Within ωB97M-V//r2SCAN+rVV10, the etch step *OH + *OH → *O + H2O(g) (H2O forming from OH and a neighbouring OH; once the site has reacted with 2 HCl) on bare α-Al2O3(0001) (1.37 nm² cell) (remark: not checked against measurements; the initial surface may have a lower form) is found to have a ΔE‡ of 1.55 eV, a reverse barrier height referenced to the adsorbed products of 0.02 eV and an overall barrier including desorption (largest rise from any state to a later one) of 2.89 eV.